tetragonal SnGaCuSe4 (#82); r2SCAN meta-GGA; volume 25.2 Å³/atom
Ag2NiSiTe4 (I-42m); MACE-MPA-0 (machine-learned potential); lowest optical phonon at the zone centre (negative if imaginary) 50.27 cm⁻¹
tetragonal Al3PtRu2 (#123), pressure: 10 GPa; r2SCAN meta-GGA; lattice constant a 2.976 Å; lattice constant c 8.794 Å; density 10.19 g/cm³; mean distance to the nearest neighbour 2.532 Å; shortest distance from Ru to its first shell of neighbours 2.499 Å; longest distance from Ru to its first shell of neighbours 2.565 Å
orthorhombic Ag2MgTeSe4 (#74), (010)-plane biaxial strain: +1%, cell clamped out of plane; TM (remark: doubtful: the k-mesh, or the interpolation on it, may be too coarse); density of states within about 0.4 eV of the Fermi level 0.315 states/eV per atom